PBEsol gives a neutral silicon vacancy (site 5 of 5) in Ti3Si5C8 [Pm] (32-atom simulation cell, with respect to the elemental phases) (remark: doubtful: the cell, or its vacuum, may be too small for this result) a defect formation enthalpy ΔHf of 6.51 eV.

HSE06 predicts that neutral potassium on the gold site in AuKRbP [Amm2] (32-atom simulation cell, with respect to the elemental phases) (remark: doubtful: it includes the strain energy of another functional's geometry) has a defect formation enthalpy ΔHf of 2.07 eV.

r²SCAN+D4 predicts that neutral gallium on the zinc site (site 2 of 2) in GaZn3O4 [I-42m] (32-atom simulation cell, with respect to the elemental phases) has a defect formation enthalpy ΔHf of 1.40 eV.

HSE06 gives the neutral nitrogen interstitial in Cu2AuPd5 [I4/mmm] (32-atom simulation cell, with respect to the elemental phases) (remark: doubtful: it includes the strain energy of another functional's geometry) a defect formation enthalpy ΔHf of 2.17 eV.